Compound; Space group; Case; Method; Remark; Formation energy relative to that of Ir's most stable site (extreme Ti-rich limit, where a native defect costs no energy) [eV]; Formation energy relative to that of Ir's most stable site (extreme Si-rich limit, where a native defect costs no energy) [eV]; Formation energy relative to that of Ir's most stable site (chemical potentials midway between their two extremes) [eV]
titanium disilicide; #70; Ir atom occupying a Ti lattice site, a shortest, b intermediate, c longest; RPBE; not checked against measurements; 0.62; 0.00; 0.00